Calculated properties

compound  space group  theory  remark  formation energy [eV/atom]  experiment
Sc4Cu3  R-3m  DFT-LDA  doubtful: it includes the strain energy of another functional's geometry  -0.1  -
TaPdSi  No. 189  DFT-LDA  doubtful: it includes the strain energy of another functional's geometry  -0.6  -
MnFeNi10  No. 12  HSE06 hybrid DFT  -  -0.2  -
In2SiGeO7  No. 4  optB88-vdW  doubtful: it includes the strain energy of another functional's geometry  -2.1  -
barium silicofluoride  No. 148  HSE06 hybrid DFT  doubtful: it includes the strain energy of another functional's geometry  -3.7  BaSiF6 (R-3m): formation enthalpy = -2894 kJ/mol, or -3.749 eV/atom (298 K)
Ca2LaGaN  No. 123  r2SCAN+SOC  -  -0.8  -
CrW3Cu4Al4  No. 107  MACE-MPA-0 (machine-learned potential)  -  -0.1  -
MgPdAgIn  F-43m  MS-B86bl  -  -0.5  -
MoRu3Al2  No. 65  BEEF-vdW  -  -0.5  -
hafnium diselenide  No. 70  PET-OMat-S (machine-learned potential)  -  -1.3  -
BeGePAs  No. 24  TPSS  doubtful: it includes the strain energy of another functional's geometry  -0.2  -
In2SnSe  I-42d  r2SCAN meta-GGA  -  -0.3  -